DFT results

low-density a-InGaZnO4 (ρ = 5.53 g/cm³), O atom (bonded to 2 In, 1 Ga and 1 Zn; 3.83 Å from the defect) at interstitial H (charge -1; as H on metal; nearest metals Zn at 1.6 Å, Zn at 1.7 Å, Zn at 2.9 Å, Zn at 3.1 Å and In at 3.3 Å) by DFT-r2SCAN (remark: not checked against measurements; a learned potential made the glass; usually not the lowest form at this charge; without the cell's charged background, about 0.2 eV higher per unit of positive charge; with the core hole its sign may differ) -> initial-state ΔBE(O 1s) vs. the O mean in the defect-free film -0.04 eV, O 1s binding energy shift in the initial-state approximation, relative to the same atom without the defect -0.19 eV